Calculated properties

rVV10 gives FeS (P4/nmm) (-1% uniaxial strain along [100]) a lowest zone-centre optic mode frequency (negative when imaginary) of 243.0 cm-1.